Computed values

A neutral Ba vacancy (VBa) (9-fold site) in barium lanthanum iron oxide Ba₃LaFe₂O₉ in P-3m1 (supercell size: 30 atoms) was studied in r²SCAN, where its mean outward shift of the defect site's first shell of neighbours equals 0.028 Å and its largest shift of a host atom equals 0.138 Å.
Within r²SCAN, a H dopant on a N site (HN) in rock-salt ZrN in Fm-3m (1 out of 16) is found to have a density of states within about 0.4 eV of the Fermi level of 0.306 states/eV per atom.
Within rev-vdW-DF2, a (010)-oriented surface of titanium tungsten boride TiWB₂ in Pmc2₁ (4.5 Å thin film) is found to have a density of states within about 0.2 eV of the Fermi level of 0.548 states/eV per atom.
Within rVV10, an isolated sheet of ordered Hf₀.₈Zr₀.₂Se₂ in C2/m (2-layer slab) is found to have a cleavage energy of 0.40 J/m².
Within GGA-PBEsol, intermetallic SrZn₃ in C2/m (remark: doubtful: it relaxed to a cell whose proportions differ from the given one's by over 8%) is found to have a density of states within about 0.4 eV of the Fermi level of 0.482 states/eV per atom.
Within r²SCAN, intermetallic PdPt₃Au₂Zn₂ in I4mm is found to have a density of states within about 0.4 eV of the Fermi level of 0.361 states/eV per atom and an energy of mixing from Pd2AuZn and Pt2AuZn in the P4/mmm structure of -1.339 meV/atom.
Within SevenNet-l3i5 (machine-learned potential), ScTiAg4 in P4/mmm (remark: without LO-TO splitting) is found to have a highest zone-center phonon frequency of 186 cm⁻¹.
A (11-20)-oriented surface of potassium bismuth telluride KBiTe₂ in R-3m (6.8 Å thin film) was studied in TM, where its electron affinity equals 3.47 eV.